Q: What does transition-state theory on rev-vdW-DF2//r2SCAN+rVV10 give for the reaction Si-H* + AlMe2(OiPr) → Si-AlMe(OiPr)* + CH4 (ligand exchange on a hydrogen-ended surface) on Si(100)-(2×1) with H-Si-Si-H surface dimers (1.18 nm² cell) (remark: not checked against measurements)?
A: The log10 of the rate constant in s⁻¹ from the adsorbed state at 100 °C is -1.4, the log10 of the rate constant in s⁻¹ from the adsorbed state at 200 °C is 1.6, the log10 of the rate constant in s⁻¹ from the adsorbed state at 300 °C is 3.5 and the log10 of the rate constant in s⁻¹ from the adsorbed state at 400 °C is 4.9.

Q: What does transition-state theory on r2SCAN+rVV10 give for the reaction O-H* + SiH3(NiPr2) → O-SiH2(NiPr2)* + H2 (first ligand exchange) on amorphous SiO2 with 4.1 OH per nm² (1.45 nm² cell) (remark: this method missed its lab check on barriers; one patch of a glass that a learned potential made)?
A: The log10 of the rate constant (s⁻¹) for reaction from the adsorbed state at 100 °C is -5.9, the log10 of the rate constant (s⁻¹) for reaction from the adsorbed state at 200 °C is -1.9, the log10 of the rate constant (s⁻¹) for reaction from the adsorbed state at 300 °C is 0.7 and the log10 of the rate constant (s⁻¹) for reaction from the adsorbed state at 400 °C is 2.5.

Q: What does transition-state theory on RPBE//r2SCAN+rVV10 give for the etch step (*Si)2(*SiH)GeF + HF(g) + H2O(g) → (*Si)(*SiH)GeF2 + *SiH + H2O(g) (HF breaking the Ge-Si back bond, with H2O as the proton's relay) on H-terminated Si0.5Ge0.5(100)-(2×1) surface with one H per dimer atom (at a site where one Ge atom starts bonded to F at 1.76, Si at 2.40, Si at 2.41, Si at 2.45 Å, 1.22 nm² cell) (remark: r2SCAN+rVV10 missed its lab check on barriers; one random arrangement of the alloy; other bonds change too)?
A: The log10 of the rate constant (s⁻¹) from the adsorbed state at 25 °C is -19.2 and the log10 of the rate constant (s⁻¹) from the adsorbed state at 250 °C is -6.0.

Q: What does transition-state theory on r2SCAN+rVV10 give for the ligand transfer O* + NbF5 → O-NbF4* + F*, which hands F to a top Al atom (originally bonded to 3 O) on bare (0001) face of alpha-phase Al2O3 (1.37 nm² cell) (remark: not checked against measurements; a higher saddle may lie on the way)?
A: The log10 of the rate constant (s⁻¹) from the adsorbed state at 150 °C is 11.6, the log10 of the rate constant (s⁻¹) from the adsorbed state at 250 °C is 11.9 and the log10 of the rate constant (s⁻¹) from the adsorbed state at 350 °C is 12.1.

Q: What does transition-state theory on r2SCAN+rVV10 give for the reaction N-H* + SiMe3(NMe2) → N-SiMe3* + HNMe2 (first ligand exchange) on NH2/H-terminated GaN(10-10), with one NH2 per surface Ga and one H per surface N (0.99 nm² cell) (remark: this method missed its lab check on barriers)?
A: The log10 of the rate constant in s⁻¹ from the adsorbed state at 100 °C is -10.1, the log10 of the rate constant in s⁻¹ from the adsorbed state at 200 °C is -5.3, the log10 of the rate constant in s⁻¹ from the adsorbed state at 300 °C is -2.2 and the log10 of the rate constant in s⁻¹ from the adsorbed state at 400 °C is 0.1.

Task: estimate the transition-state theory on HSE06-D3(BJ)//r2SCAN+rVV10 with a CCSD(T) cluster correction result for the etch step (*N)2(*NH)SiF + HF(g) + H2O(g) → (*N)2SiF2···*NH2 + H2O(g) (HF adding across the Si-N back bond (to *NH), with H2O as the proton's relay) on β-Si3N4(0001) with 6.0 × 10¹⁴ F/cm² and 6.0 × 10¹⁴ NH/cm² (1.50 nm² cell) (remark: r2SCAN+rVV10 missed its lab check on barriers).
Answer: log10 of the rate constant in s⁻¹ for reaction from the adsorbed state at 25 °C -15.6, log10 of the rate constant in s⁻¹ for reaction from the adsorbed state at 250 °C -4.8 and log10 of the rate constant in s⁻¹ for reaction from the adsorbed state at 600 °C 0.9

Task: estimate the transition-state theory on HSE06-D3(BJ)//r2SCAN+rVV10 result for the ligand transfer F* + AlH(CH3)2 → H* + AlF(CH3)2, which hands H to a top Hf atom (originally bonded to 5 F and 3 O) on fluorinated monoclinic HfO2(-111), with 18.3 F per nm² (1.31 nm² cell) (remark: r2SCAN+rVV10 missed its lab check on barriers; a lower path may exist; other bonds change too; the products lie above the transition state; the starting site has a lower form; the surface is metastable, as it has a lower form).
Answer: log10 of the rate constant (s⁻¹) from the adsorbed state at 150 °C 0.0, log10 of the rate constant (s⁻¹) from the adsorbed state at 250 °C 2.4 and log10 of the rate constant (s⁻¹) from the adsorbed state at 350 °C 4.1

Task: estimate the transition-state theory on RPBE//r2SCAN+rVV10 result for the etch step *CoBr + *Br → CoBr2(g) (the Co is an adatom, and takes Br from the terrace) on Co(0001) at a terrace loading of 4.8 Br/nm² (0.84 nm² cell) (remark: not checked against measurements; the products lie above the transition state).
Answer: log10 of the rate coefficient for barrier crossing in s⁻¹ at 25 °C 11.4, log10 of the rate coefficient for barrier crossing in s⁻¹ at 250 °C 11.8 and log10 of the rate coefficient for barrier crossing in s⁻¹ at 600 °C 12.0